ScHfN2 [P4/mmm, no. 123] by r2SCAN meta-GGA (remark: metallic, and in good metals electrons carry most of the heat) → κe (Wiedemann–Franz, 300 K) 73 W/m·K, K/G 1.32, longitudinal acoustic velocity 7.44 km s⁻¹, transverse speed of sound 4.57 km s⁻¹, average acoustic velocity 5.04 km s⁻¹, θD 667 K, κ_min 1.8 W/m·K
L21 LuAu2In by r2SCAN meta-GGA (remark: metallic, and in good metals electrons carry most of the heat) → κe (Wiedemann–Franz, 300 K) 41 W/m·K, K/G 4.70, longitudinal acoustic velocity 3.16 km s⁻¹, transverse speed of sound 1.29 km s⁻¹, average acoustic velocity 1.45 km s⁻¹, θD 159 K, κ_min 0.43 W/m·K
CoPd2Pt5 [I4/mmm, no. 139] by r2SCAN meta-GGA (remark: metallic, and in good metals electrons carry most of the heat) → electronic contribution to the thermal conductivity (WF law, PBEsol, 300 K) 21 W/m·K, K/G 2.91, longitudinal acoustic velocity 4.41 km s⁻¹, transverse speed of sound 2.14 km s⁻¹, average acoustic velocity 2.41 km s⁻¹, θD 292 K, κ_min 0.80 W/m·K
CaNi4As3 [P4/mmm] by r2SCAN meta-GGA (remark: metallic, and in good metals electrons carry most of the heat) → κe (Wiedemann–Franz, 300 K) 21 W/m·K, K/G 2.60, longitudinal acoustic velocity 4.96 km s⁻¹, transverse speed of sound 2.50 km s⁻¹, average acoustic velocity 2.80 km s⁻¹, θD 338 K, κ_min 0.91 W/m·K
Tm3Ni6Ga2 [Im-3m] by r2SCAN meta-GGA (remark: metallic, and in good metals electrons carry most of the heat) → κe (Wiedemann–Franz, 300 K) 9.7 W/m·K, K/G 1.87, longitudinal acoustic velocity 4.52 km s⁻¹, transverse speed of sound 2.52 km s⁻¹, average acoustic velocity 2.81 km s⁻¹, θD 337 K, κ_min 0.87 W/m·K
YScZn2Sn2 [P6_3/mmc, no. 194] by r2SCAN meta-GGA (remark: metallic, and in good metals electrons carry most of the heat) → κe (Wiedemann–Franz, 300 K) 27 W/m·K, K/G 1.54, longitudinal acoustic velocity 4.63 km s⁻¹, transverse speed of sound 2.73 km s⁻¹, average acoustic velocity 3.03 km s⁻¹, θD 322 K, κ_min 0.72 W/m·K
Hf8C3N2 [C2/m, no. 12] by r2SCAN meta-GGA (remark: metallic, and in good metals electrons carry most of the heat) → κe (Wiedemann–Franz, 300 K) 18 W/m·K, K/G 1.73, longitudinal acoustic velocity 5.02 km s⁻¹, transverse speed of sound 2.87 km s⁻¹, average acoustic velocity 3.19 km s⁻¹, θD 387 K, κ_min 0.99 W/m·K
CoAg3Zn4 [P4/mmm, no. 123] by r2SCAN meta-GGA (remark: metallic, and in good metals electrons carry most of the heat) → electronic contribution to the thermal conductivity (WF law, PBEsol, 300 K) 110 W/m·K, K/G 2.90, longitudinal acoustic velocity 4.22 km s⁻¹, transverse speed of sound 2.05 km s⁻¹, average acoustic velocity 2.30 km s⁻¹, θD 280 K, κ_min 0.77 W/m·K
TiNbRu2 [Fm-3m] by r2SCAN meta-GGA (remark: metallic, and in good metals electrons carry most of the heat) → κe (Wiedemann–Franz, 300 K) 16 W/m·K, K/G 2.96, longitudinal acoustic velocity 6.08 km s⁻¹, transverse speed of sound 2.94 km s⁻¹, average acoustic velocity 3.30 km s⁻¹, θD 398 K, κ_min 1.1 W/m·K
Ta2Ni2Ga [Cmmm] by r2SCAN meta-GGA (remark: metallic, and in good metals electrons carry most of the heat) → electronic contribution to the thermal conductivity (WF law, PBEsol, 300 K) 31 W/m·K, K/G 2.72, longitudinal acoustic velocity 4.85 km s⁻¹, transverse speed of sound 2.41 km s⁻¹, average acoustic velocity 2.71 km s⁻¹, θD 334 K, κ_min 0.92 W/m·K
LaMn2Ge2 [I4/mmm, no. 139] by r2SCAN meta-GGA (remark: metallic, and in good metals electrons carry most of the heat) → electronic contribution to the thermal conductivity (WF law, PBEsol, 300 K) 3.7 W/m·K, K/G 1.41, longitudinal acoustic velocity 4.82 km s⁻¹, transverse speed of sound 2.91 km s⁻¹, average acoustic velocity 3.22 km s⁻¹, θD 354 K, κ_min 0.81 W/m·K
Sc3ZnO [Pm-3m, no. 221] by r2SCAN meta-GGA (remark: metallic, and in good metals electrons carry most of the heat) → κe (Wiedemann–Franz, 300 K) 31 W/m·K, K/G 1.31, longitudinal acoustic velocity 7.09 km s⁻¹, transverse speed of sound 4.36 km s⁻¹, average acoustic velocity 4.81 km s⁻¹, θD 564 K, κ_min 1.4 W/m·K
LaNiRuGe2 [I-4m2] by r2SCAN meta-GGA (remark: metallic, and in good metals electrons carry most of the heat) → κe (Wiedemann–Franz, 300 K) 33 W/m·K, K/G 1.80, longitudinal acoustic velocity 5.02 km s⁻¹, transverse speed of sound 2.83 km s⁻¹, average acoustic velocity 3.15 km s⁻¹, θD 358 K, κ_min 0.86 W/m·K
ZrTaSi [Pnma, no. 62] by r2SCAN meta-GGA (remark: metallic, and in good metals electrons carry most of the heat) → κe (Wiedemann–Franz, 300 K) 23 W/m·K, K/G 1.71, longitudinal acoustic velocity 5.72 km s⁻¹, transverse speed of sound 3.28 km s⁻¹, average acoustic velocity 3.64 km s⁻¹, θD 414 K, κ_min 1.0 W/m·K
MgZr [P4/nmm, no. 129] by r2SCAN meta-GGA (remark: metallic, and in good metals electrons carry most of the heat) → κe (Wiedemann–Franz, 300 K) 38 W/m·K, K/G 1.93, longitudinal acoustic velocity 4.84 km s⁻¹, transverse speed of sound 2.68 km s⁻¹, average acoustic velocity 2.98 km s⁻¹, θD 312 K, κ_min 0.70 W/m·K
YCu8In3 [R3m, no. 160] by r2SCAN meta-GGA (remark: metallic, and in good metals electrons carry most of the heat) → κe (Wiedemann–Franz, 300 K) 49 W/m·K, K/G 2.23, longitudinal acoustic velocity 4.63 km s⁻¹, transverse speed of sound 2.45 km s⁻¹, average acoustic velocity 2.74 km s⁻¹, θD 330 K, κ_min 0.87 W/m·K
TaIr3 [P6_3/mmc, no. 194] by r2SCAN meta-GGA (remark: metallic, and in good metals electrons carry most of the heat) → κe (Wiedemann–Franz, 300 K) 78 W/m·K, K/G 1.70, longitudinal acoustic velocity 5.43 km s⁻¹, transverse speed of sound 3.12 km s⁻¹, average acoustic velocity 3.46 km s⁻¹, θD 420 K, κ_min 1.1 W/m·K
Sc2Pd3Sn2 [R3m, no. 160] by r2SCAN meta-GGA (remark: metallic, and in good metals electrons carry most of the heat) → κe (Wiedemann–Franz, 300 K) 11 W/m·K, K/G 3.21, longitudinal acoustic velocity 4.56 km s⁻¹, transverse speed of sound 2.14 km s⁻¹, average acoustic velocity 2.41 km s⁻¹, θD 268 K, κ_min 0.69 W/m·K
La3Sb2Te [P-3m1, no. 164] by r2SCAN+rVV10 (remark: metallic, and in good metals electrons carry most of the heat) → Wiedemann–Franz estimate of the electron thermal conductivity in r2SCAN at 300 K 28 W/m·K, K/G 1.79, longitudinal acoustic velocity 4.00 km s⁻¹, transverse speed of sound 2.26 km s⁻¹, average acoustic velocity 2.52 km s⁻¹, θD 230 K, κ_min 0.45 W/m·K
Ti4GaC2As [P-6m2, no. 187] by r2SCAN meta-GGA (remark: metallic, and in good metals electrons carry most of the heat) → κe (Wiedemann–Franz, 300 K) 22 W/m·K, K/G 1.72, longitudinal acoustic velocity 7.13 km s⁻¹, transverse speed of sound 4.08 km s⁻¹, average acoustic velocity 4.54 km s⁻¹, θD 568 K, κ_min 1.5 W/m·K
NiCu2 [P-3m1, no. 164] by r2SCAN meta-GGA (remark: metallic, and in good metals electrons carry most of the heat) → κe (Wiedemann–Franz, 300 K) 240 W/m·K, K/G 2.51, longitudinal acoustic velocity 5.50 km s⁻¹, transverse speed of sound 2.81 km s⁻¹, average acoustic velocity 3.15 km s⁻¹, θD 420 K, κ_min 1.2 W/m·K
ZrBeSi [P63/mmc] by r2SCAN meta-GGA (remark: metallic, and in good metals electrons carry most of the heat) → κe (Wiedemann–Franz, 300 K) 51 W/m·K, K/G 1.18, longitudinal acoustic velocity 7.94 km s⁻¹, transverse speed of sound 5.02 km s⁻¹, average acoustic velocity 5.52 km s⁻¹, θD 673 K, κ_min 1.7 W/m·K
MoAl12 [Im-3, no. 204] by r2SCAN meta-GGA (remark: metallic, and in good metals electrons carry most of the heat) → κe (Wiedemann–Franz, 300 K) 33 W/m·K, K/G 1.49, longitudinal acoustic velocity 7.47 km s⁻¹, transverse speed of sound 4.45 km s⁻¹, average acoustic velocity 4.92 km s⁻¹, θD 576 K, κ_min 1.4 W/m·K
Zr2NiAsP [P63/mmc] by r2SCAN meta-GGA (remark: metallic, and in good metals electrons carry most of the heat) → κe (Wiedemann–Franz, 300 K) 17 W/m·K, K/G 1.84, longitudinal acoustic velocity 6.30 km s⁻¹, transverse speed of sound 3.54 km s⁻¹, average acoustic velocity 3.94 km s⁻¹, θD 459 K, κ_min 1.1 W/m·K
Y3CuAl3Sn2 [P-62m, no. 189] by r2SCAN meta-GGA (remark: metallic, and in good metals electrons carry most of the heat) → κe (Wiedemann–Franz, 300 K) 24 W/m·K, K/G 1.66, longitudinal acoustic velocity 5.07 km s⁻¹, transverse speed of sound 2.93 km s⁻¹, average acoustic velocity 3.25 km s⁻¹, θD 346 K, κ_min 0.78 W/m·K
MnP-type zirconium monotelluride [Pnma, no. 62] by r2SCAN meta-GGA (remark: metallic, and in good metals electrons carry most of the heat) → κe (Wiedemann–Franz, 300 K) 9.1 W/m·K, K/G 1.84, longitudinal acoustic velocity 4.63 km s⁻¹, transverse speed of sound 2.60 km s⁻¹, average acoustic velocity 2.89 km s⁻¹, θD 295 K, κ_min 0.64 W/m·K
SrMgAg5 [I-4m2, no. 119] by r2SCAN meta-GGA (remark: metallic, and in good metals electrons carry most of the heat) → κe (Wiedemann–Franz, 300 K) 72 W/m·K, K/G 2.94, longitudinal acoustic velocity 3.58 km s⁻¹, transverse speed of sound 1.73 km s⁻¹, average acoustic velocity 1.95 km s⁻¹, θD 211 K, κ_min 0.52 W/m·K
RuBe2 [P63/mmc] by r2SCAN meta-GGA (remark: metallic, and in good metals electrons carry most of the heat) → κe (Wiedemann–Franz, 300 K) 18 W/m·K, K/G 1.55, longitudinal acoustic velocity 7.51 km s⁻¹, transverse speed of sound 4.42 km s⁻¹, average acoustic velocity 4.90 km s⁻¹, θD 690 K, κ_min 2.0 W/m·K
Hf4C2AsS [P-6m2, no. 187] by r2SCAN meta-GGA (remark: metallic, and in good metals electrons carry most of the heat) → κe (Wiedemann–Franz, 300 K) 29 W/m·K, K/G 1.46, longitudinal acoustic velocity 5.52 km s⁻¹, transverse speed of sound 3.30 km s⁻¹, average acoustic velocity 3.65 km s⁻¹, θD 438 K, κ_min 1.1 W/m·K
NiAs-type TiAs [P63/mmc] by r2SCAN meta-GGA (remark: metallic, and in good metals electrons carry most of the heat) → κe (Wiedemann–Franz, 300 K) 22 W/m·K, K/G 1.72, longitudinal acoustic velocity 6.19 km s⁻¹, transverse speed of sound 3.54 km s⁻¹, average acoustic velocity 3.94 km s⁻¹, θD 450 K, κ_min 1.1 W/m·K
TaNb3 [Fm-3m] by r2SCAN meta-GGA (remark: metallic, and in good metals electrons carry most of the heat) → κe (Wiedemann–Franz, 300 K) 40 W/m·K, K/G 4.62, longitudinal acoustic velocity 4.71 km s⁻¹, transverse speed of sound 1.93 km s⁻¹, average acoustic velocity 2.18 km s⁻¹, θD 248 K, κ_min 0.69 W/m·K
ScRuGe [P-62m, no. 189] by r2SCAN meta-GGA (remark: metallic, and in good metals electrons carry most of the heat) → κe (Wiedemann–Franz, 300 K) 9.5 W/m·K, K/G 1.77, longitudinal acoustic velocity 6.11 km s⁻¹, transverse speed of sound 3.47 km s⁻¹, average acoustic velocity 3.86 km s⁻¹, θD 455 K, κ_min 1.1 W/m·K